[ωB97X-D3(BJ)] gaseous BH2(tBu)⁺, doublet, rearranged, cation of: (tert-butyl)borane: energy of zero-point vibrations = 3.826 eV
[ωB97M(2)//PBE0-D3(BJ)] gas-phase reaction cyclo[CH(CH3)CH2CH2CH2CH2] → cyclo[CH2CH2CH2CH2CH] + CH3: molar enthalpy of reaction at 298 K = 366.3 kJ mol⁻¹
[PBE0-D3(BJ)] gas-phase reaction SnMe3(NEt2) → SnMe3(NHEt) + C2H4 (remark: not checked against measurements): reaction enthalpy change, ΔH_rxn (298 K) = 88.7 kJ mol⁻¹, reaction entropy at 298 K and 1 bar = 175 J/(mol K)
[r²SCAN] wurtzite AlN:Zn (6.25% of cation sites) with compensating N vacancies (2.08% of N sites), stress-free, one Al45Zn3N47 SQS, homogeneous ferroelectric reversal along the path through the layered-hexagonal nonpolar reference: spontaneous polarization P_s (half the switched charge along c) = 128.5 μC cm⁻²
[r²SCAN] substitutional Ir on the Al site at the Σ3 (112)[1-10] symmetric tilt grain boundary of CsCl-type IrAl, antisite atoms at a planar density of 1 per 0.88 nm² (remark: not checked against measurements): Rice-Wang change in reversible work of separation per antisite atom (negative if embrittling), antisite atom at its energetically preferred site on either cleaved surface = 0.57 eV, ΔW_sep, antisite at its most stable fracture-surface site (either surface), per unit area = 0.10 J m-2, ΔE_seg^s, bulk IrAl substitutional site → most stable site on either fracture surface, antisite atom (negative if segregation is favored) = -1.12 eV
[PBE0-D3(BJ)//ωB97X-D3(BJ)] dissociative electron attachment to gas-phase Se(NH2) giving NH2⁻ and Se (remark: not checked against measurements): thermochemical threshold E_th(0 K) = 2.26 eV
[r2SCAN+rVV10//rev-vdW-DF2] C2H5-covered Al/Sc-terminated Al3Sc(111), periodic surface cell of 1.16 square nanometres (remark: not checked against measurements): average formation energy per adsorbed species at 0.9 per square nanometre, relative to CH4 and H2 in the gas phase = 1.01 eV, average formation energy per adsorbed species at 1.7 per square nanometre, relative to CH4 and H2 in the gas phase = 1.01 eV, average formation energy per adsorbed species at 3.4 per square nanometre, relative to CH4 and H2 in the gas phase = 1.05 eV, average formation energy per adsorbed species at 5.2 per square nanometre, relative to CH4 and H2 in the gas phase = 1.21 eV, average formation energy per adsorbed species at 6.0 per square nanometre, relative to CH4 and H2 in the gas phase = 1.32 eV, average formation energy per adsorbed species at 6.9 per square nanometre, relative to CH4 and H2 in the gas phase = 1.41 eV
[RPBE//r2SCAN+rVV10] Cu(100) surface carrying 7.9 adsorbed iodine atoms per nm², with no termination before adsorption, reaction 1/2 I2(g) → I(surface), in-plane supercell area: 1.01 nm2 (remark: r2SCAN+rVV10 missed its lab check; a rebuilt layer, which a real surface needn't reach): average reaction energy from zero to this coverage = -0.85 eV, mean differential reaction energy over the coverage step from 3.9 per nm² to this coverage = -0.28 eV
[LAK + Boltzmann transport with a constant mean free path] MoPt2 (Immm), r2SCAN structure, axes a < b < c (remark: the same calculation in r2SCAN missed its lab check; the lattice has imaginary phonons at 295 K in one or more functionals; so anisotropic that a polycrystal's value can lie far from the mean): n_H(295 K) from the magnitude of the mean Hall coefficient = 6.50 ×10²² cm⁻³, ratio of Hall mobility to mean free path (in nm) at 295 K = 1.14 cm² V⁻¹ s⁻¹
[ωB97M-V//ωB97X-D3(BJ)] gas-phase dissociative ionization e⁻ + As(vinyl)2 → As(vinyl) + C2H3⁺ + 2 e⁻ (remark: not checked against measurements): thermochemical threshold E_th(0 K) = 11.54 eV
[LAK on r2SCAN geometries] amorphous In-Ga-Zn-O (In:Ga:Zn = 2:1:3), Zn atom (bonded to 4 O at 1.92 to 2.13 Å) (the higher in coupling of 2 such), quenched sample no. 2, free of defects (remark: such values missed their lab check; a learned potential made the glass): C_Q(⁶⁷Zn) = 22.6 MHz
[transition-state theory on r2SCAN+rVV10] amorphous SiO2 of low density, one HCl molecule, at one cell's bottleneck, in a ring of 8 Si and 8 O atoms, centred 2.79 Å from the nearest atom of the undisturbed glass, closest contact H to O 1.77 Å (remark: not checked against measurements; the glass is a bond-switching model; may hold only below about 10^5 Pa; the top is approximate, as no saddle converged; uncertain by an order of magnitude or more; a real film may be far more permeable): log_10 of the 25 °C dilute-gas permeability through that cell, expressed in mol s⁻¹ m⁻¹ Pa⁻¹ = -14.5
[HSE06 on r2SCAN geometries] a-InGaO (In:Ga = 1:1), O atom (bonded to 3 In and 1 Ga; 2.85 Å from the defect) at interstitial H (charge -1; as H on metal; nearest metals Ga at 1.7 Å, In at 2.0 Å, Ga at 3.3 Å, In at 3.3 Å and In at 3.4 Å) (remark: such values missed their lab check; a learned potential made the glass; usually not the lowest form at this charge): NQCC C_Q for ¹⁷O = 2.53 MHz
[r2SCAN+rVV10] bare Ir(111), surface Ir atom (bonded to 9 Ir, and to S of the adsorbate; 0.1 Å above the adsorbate-free surface's top heavy atom; one of 2 alike) beside intact adsorbed SO2, coverage 0.98 per nm²: shortest Ir–Ir bond = 2.68 angstrom, length of the longest iridium–iridium bond = 2.80 angstrom, substrate–adsorbate bond distance d(Ir–S) = 2.27 angstrom
[HISS] H_i defect in amorphous In-Ga-Zn oxide, cation ratio In:Ga:Zn = 2:1:1, avg. over sites (remark: a learned potential made the glass; not checked against measurements; only 8 of 32 sites gave a value; in r2SCAN it would probably ionise first at some sites; a larger cell would probably lower r2SCAN's barrier at most sites): lowest saddle-point energy relative to the metal-bound H state for a single hop to a hydroxyl, q = -1 = 1.35 eV
[HSE] ZnInGaO4 (R3m), Nb on In's site, ordered model, charge +2 (remark: its small supercell probably lowers the symmetry): interatomic distance r(Nb–O) to the 6th closest O atom = 2.07 angstrom, bond-stretching force constant k between Nb and its 6th closest O atom = 1.9 eV/Å²
[RPBE ΔSCF on r2SCAN+rVV10 geometries] clean NiSi(010) surface (indexed in Pnma with b as the shortest axis), C atom (bonded to O and W, and to Si of the surface) of intact adsorbed W(CO)6, at a coverage of 0.89/nm² (remark: its lab check passed, but had no case like this; the thin slab distorts; the surface is metastable, as it has a lower form; a bond of the surface opens): Fermi-referenced C 1s XPS binding energy calibrated to a single measured peak = 284.31 eV
[PBEsol ΔSCF on HSE06 geometries] SiO2 on the (110) surface of Si0.75Ge0.25 constrained in plane to the silicon lattice, Ge atom (bonded to 3 Si at 2.38 to 2.39 Å and 1 Ge at 2.44 Å; 6.8 Å into the Si0.75Ge0.25 from the interface) in a stack (remark: atoms' shifts narrowly missed their lab check; one small model of the interface): Ge 2p core-level shift with respect to the mean binding energy in the Si0.75Ge0.25 interior = 0.03 eV, germanium 2p binding energy shift excluding final-state effects, measured from the average line inside the Si0.75Ge0.25 = 0.03 eV, Ge 2p final-state shift vs. the mean BE inside the Si0.75Ge0.25 layer = 0.00 eV
[r2SCAN + a Boltzmann size-effect model] SrNi3Ge2 (P63/mmc), (11-20) top surface, current in that plane and perpendicular to [1-100], single crystal with fully diffuse surfaces (remark: not checked against measurements; its bulk resistivity comes from a calculation that missed its lab check): film resistivity ρ at t = 5 nm, T = 295 K = 384 μΩ cm, film resistivity ρ at t = 10 nm, T = 295 K = 291 μΩ cm, film resistivity ρ at t = 20 nm, T = 295 K = 240 μΩ cm
[r2SCAN on r2SCAN+rVV10 geometries] hydroxylated monoclinic HfO2(-111), with 2.3 terminal OH and 2.3 bridging OH per nm², W atom (in F5W; bonded to 5 F, and to 2 O of the surface) of the adsorbed product of the step O-H* + WF6 → O-WF5* + HF, coverage 0.76 per nm² (remark: the product may have lower forms; less sure, as electrons probably drifted into a level that the hole pulls down): Bader charge of W with the core hole (hole charge included) = 3.04 e, gain in QTAIM electron population of the adsorbate due to the core hole (exaggerates the charge transfer) = 0.67
[HSE06 on r2SCAN geometries] amorphous In-Ga-Zn-O (In:Ga:Zn = 2:2:1), O atom (bonded to 2 In and 1 Ga at 1.98 to 2.10 Å), quenched sample no. 2, free of defects (remark: such values missed their lab check; a learned potential made the glass): NQCC C_Q for ¹⁷O = 5.95 MHz
[r2SCAN+rVV10//rev-vdW-DF2] reaction SiI* → I* + Si* on Si-terminated ZrSi2(021) (axes c < a < b) (remark: the same calculation in rev-vdW-DF2 missed its lab check): intrinsic activation energy of the surface step, from the adsorbed reactant = 0.49 eV
[PBE0-D3(BJ)/SMD//B3LYP-D4] Ge–O bond cleavage in Ge(OGeH3)(OH)2-OGeH3 (a cluster model of GeO2) by F⁻ in aqueous solution, microsolvated by 3 extra waters, 1 mol/L etchant, associative route (remark: this method missed its lab check): complexation free energy at 25 °C (reactant complex minus separated reactants) = 15.7 kJ mol⁻¹, ΔG‡(TS1) vs. separated reactants (Ge–F formation, 25 °C) = 36.3 kJ mol⁻¹, free energy ΔG of the reaction intermediate referenced to infinitely separated reactants (adduct, 25 °C) = 21.4 kJ mol⁻¹, relative Gibbs energy of TS2 at 25 °C (Ge-O cleavage and 2 H transfers, separated reactants set to zero) = 69.9 kJ mol⁻¹, Gibbs free energy of the product complex relative to the separated reactants at 25 °C = 25.4 kJ mol⁻¹
[RPBE//rev-vdW-DF2] Ru(cyclo[C(CH2CH3)CCHCHCH])/Ru(10-15) (remark: the same calculation in rev-vdW-DF2 missed its lab check): formation energy with Ru(s), CH4(g) and H2(g) as reference states = 7.69 eV